First-principles data

[hybrid DFT (HSE06)] monoclinic (P21/c) ZrO2 with Gd on 12.5% of the cation sites, Ge on 6.25% of the cation sites and compensating vacancies on 3.12% of the O sites, stress-free, one quasi-random Zr26Gd4Ge2O62 cell (remark: not checked against measurements; 4f levels left out): calculated band gap (counting any defect levels) = 5.1 eV
[DFT (LDA)] P21/c monoclinic phase of HfO2 with Sr dopants at 3.12% of cation sites and charge-neutralizing O vacancies at 1.56% of sites, clamped to the polar phase's (001) plane at +3% biaxial strain, in its own lowest orientation, one quasi-random Hf31SrO63 cell (remark: not checked against measurements): calculated band gap (counting any defect levels) = 3.8 eV
[HSE06 on r2SCAN+rVV10 geometries] rock salt Al0.67Sc0.33N with Y on 4.17% of the cation sites, stress-free, one quasi-random Al30Sc16Y2N48 cell (remark: this method missed its lab check): calculated band gap (counting any defect levels) = 2.3 eV
[r2SCAN+rVV10] V/N co-substituted tetragonal HfO2 of space group P42/nmc, with V on 6.25% of cation sites and N on 3.12% of anion sites, stress-free, one quasi-random Hf30V2O62N2 cell (remark: not checked against measurements): calculated band gap (counting any defect levels) = 2.9 eV
[DFT-PBEsol] antipolar orthorhombic (Pbca) HfO2 with Zr on 25% of the cation sites, with the dopants filling adjacent cation planes in turn, normal to the polar phase's c axis, stress-free, Hf24Zr8O64 cell: calculated band gap (counting any defect levels) = 4.0 eV
[HSE06 on r2SCAN+rVV10 geometries] Pca2₁ ZrO2 with 6.25% Al on cation sites, compensated by vacancies on 1.56% of O sites, (111) film at 0% biaxial strain, one quasi-random Zr30Al2O63 cell (remark: not checked against measurements): calculated band gap (counting any defect levels) = 5.2 eV
[HSE06 on r2SCAN+rVV10 geometries] tetragonal (P42/nmc) HfO2 with Mg on 3.12% of the cation sites and compensating vacancies on 1.56% of the O sites, clamped to the polar phase's (111) plane at 0% biaxial strain, in its own lowest orientation, one quasi-random Hf31MgO63 cell (remark: not checked against measurements; the tetragonal cell is distorted, and is tetragonal only on average): calculated band gap (counting any defect levels) = 6.0 eV
[DD-PBE0 on r2SCAN+rVV10 geometries] rutile TiO2 with 1 Bi for Ti and 1 Ta for Ti in 8 formula units, lowest arrangement found, stress-free, space group Cm (remark: not checked against measurements): calculated band gap = 2.5 eV
[DFT (LDA)] rock-salt MgO, (001) film at +1% biaxial strain, space group I4/mmm (remark: not checked against measurements): calculated band gap = 4.9 eV
[r2SCAN+rVV10] wurtzite GaN with Li on 8.33% of the cation sites and P on 8.33% of the cation sites, stress-free, one quasi-random Ga40Li4P4N48 cell (remark: the same calculation in HSE06 missed its lab check): calculated band gap (counting any defect levels) = 1.2 eV
[DFT-PBEsol] monoclinic P21/c phase of ZrO2 with 12.5% of its cations replaced by silicon atoms grouped on neighbouring sites, stress-free, Zr28Si4O64 cell (remark: not checked against measurements; the monoclinic phase is strongly distorted): calculated band gap (counting any defect levels) = 3.4 eV
[HSE06 on r2SCAN+rVV10 geometries] polar orthorhombic (Pca21) ZrO2 with Sc on 12.5% of the cation sites and F on 6.25% of the anion sites, stress-free, one quasi-random Zr28Sc4O60F4 cell, uniform polarization reversal with oxygen crossing the cation planes, through Pbcm: calculated band gap (at the transition state) = 5.5 eV
[HSE06 on r2SCAN+rVV10 geometries] TiO2:In,P (rutile, 1 In_Ti + 1 P_Ti in 8 f.u.), lowest arrangement found, stress-free, space group Cm (remark: not checked against measurements): calculated band gap = 3.7 eV
[hybrid DFT (HSE06)] P21/c monoclinic phase of ZrO2 with Lu dopants at 18.8% of cation sites and charge-neutralizing O vacancies at 4.69% of sites, stress-free, one quasi-random Zr26Lu6O61 cell (remark: not checked against measurements; the monoclinic phase is strongly distorted): calculated band gap (counting any defect levels) = 5.3 eV
[HSE06 on r2SCAN+rVV10 geometries] wurtzite Ga0.75Sc0.25N doped with 4.17% La on the cation sites, stress-free, one quasi-random Ga34Sc12La2N48 cell, uniform polarization reversal through the layered hexagonal structure: calculated band gap (at the transition state) = 2.5 eV
[HSE06 on r2SCAN+rVV10 geometries] B1-phase AlN with Mg occupying 4.17% and Ti occupying 4.17% of cation sites, stress-free, one quasi-random Al44Mg2Ti2N48 cell (remark: this method missed its lab check): calculated band gap (counting any defect levels) = 2.9 eV
[r2SCAN+rVV10] Ge-doped t-Hf0.5Zr0.5O2 (P42/nmc, 25% Ge on cation sites), stress-free, one quasi-random Hf12Zr12Ge8O64 cell (remark: not checked against measurements; the tetragonal cell is distorted, and is tetragonal only on average): calculated band gap (counting any defect levels) = 4.2 eV
[r2SCAN+rVV10] antipolar orthorhombic (Pbca) Hf0.5Zr0.5O2 with La on 12.5% of the cation sites, Ti on 6.25% of the cation sites and compensating vacancies on 3.12% of the O sites, stress-free, one quasi-random Hf13Zr13La4Ti2O62 cell (remark: not checked against measurements): calculated band gap (counting any defect levels) = 3.5 eV
[DFT-PBEsol] Si-doped t-Hf0.5Zr0.5O2 (P42/nmc, 9.38% Si on cation sites), stress-free, one quasi-random Zr15Hf14Si3O64 cell (remark: not checked against measurements; the tetragonal cell is distorted, and is tetragonal only on average): calculated band gap (counting any defect levels) = 4.2 eV
[DFT (LDA)] rutile-type TiO2 with 1 substitutional Mg on the Ti sublattice and 1 vacancy on the O sublattice per 8-formula-unit cell, lowest arrangement found, (110) film at 0% biaxial strain, space group Cm (remark: not checked against measurements; for one orientation of the dopants): calculated band gap = 2.2 eV
[DFT-PBEsol] W-doped polar orthorhombic (Pca2_1) HfO2 with W on 12.5% of the cation sites and compensating vacancies on 6.25% of the cation sites, stress-free, one quasi-random Hf26W4O64 cell (remark: not checked against measurements): calculated band gap (counting any defect levels) = 2.8 eV
[DFT-PBEsol] wurtzite AlN co-doped with Ca (16.7% of cation sites) and Ti (16.7% of cation sites), (0001) film at -2% biaxial strain, one quasi-random Al32Ca8Ti8N48 cell (remark: the same calculation in HSE06 missed its lab check): calculated band gap (counting any defect levels) = 1.4 eV
[HSE06 on r2SCAN+rVV10 geometries] perovskite SrTiO3:Zn,Nb (1 Zn_Ti + 2 Nb_Ti per 4 f.u.), lowest arrangement found, stress-free, space group P1 (remark: not checked against measurements): calculated band gap = 3.1 eV
[DFT (r2SCAN)] La-doped tetragonal (P42/nmc) Hf0.5Zr0.5O2 with La on 12.5% of cation sites and compensating vacancies on 3.12% of O sites, clamped to the polar phase's (001) plane at -2% biaxial strain, in its own lowest orientation, one quasi-random Hf14Zr14La4O62 cell (remark: not checked against measurements; the tetragonal cell is distorted, and is tetragonal only on average): calculated band gap (counting any defect levels) = 4.4 eV
[HSE06 on r2SCAN+rVV10 geometries] monoclinic (P21/c) Hf0.5Zr0.5O2, clamped to the polar phase's (111) plane at +1% biaxial strain, in its own lowest orientation, one quasi-random Hf16Zr16O64 cell (remark: not checked against measurements): calculated band gap = 5.7 eV
[HSE06 on r2SCAN+rVV10 geometries] Pca2₁ Hf0.5Zr0.5O2 with 6.25% Ga on cation sites, compensated by vacancies on 1.56% of O sites, clamped to the polar phase's (001) plane at -2% biaxial strain, in its own lowest orientation, one quasi-random Hf15Zr15Ga2O63 cell (remark: not checked against measurements): calculated band gap (counting any defect levels) = 5.1 eV
[HSE06 on r2SCAN+rVV10 geometries] polar orthorhombic (Pca21) Hf0.75Zr0.25O2 with uncompensated vacancies on 1.56% of the O sites, stress-free, one quasi-random Hf24Zr8O63 cell (remark: not checked against measurements): calculated band gap (counting any defect levels) = 2.4 eV
[HSE06 on r2SCAN+rVV10 geometries] ZB Al0.75Sc0.25N containing 2.08% calcium and 2.08% zirconium (cation basis), stress-free, one quasi-random Al34Sc12ZrCaN48 cell (remark: this method missed its lab check): calculated band gap (counting any defect levels) = 3.5 eV
[hybrid DFT (HSE06)] Hf0.5Zr0.5O2 (Pca2₁) doped with Ti at 12.5% of the cation sublattice, stress-free, one quasi-random Hf14Zr14Ti4O64 cell (remark: not checked against measurements): calculated band gap (counting any defect levels) = 4.7 eV
[DFT (r2SCAN)] non-polar orthorhombic (Pbcn) HfO2 with Al on 6.25% of the cation sites, Ti on 3.12% of the cation sites and compensating vacancies on 1.56% of the O sites, stress-free, one quasi-random Hf29Al2TiO63 cell (remark: not checked against measurements): calculated band gap (counting any defect levels) = 3.8 eV
[HSE06 on r2SCAN+rVV10 geometries] Mg-doped layered hexagonal ZnO (16.7% of cation sites, layers held flat), clamped to the wurtzite phase's (0001) plane at -1% biaxial strain, one quasi-random Zn40Mg8O48 cell (remark: this method missed its lab check): calculated band gap (counting any defect levels) = 3.3 eV
[HSE06 on r2SCAN+rVV10 geometries] ML NbOCl2 (structure type: NbOI2), at +2% strain along the halogen-bridged axis with the other axis held, relaxed from a polar start (remark: not checked against measurements): calculated band gap = 1.8 eV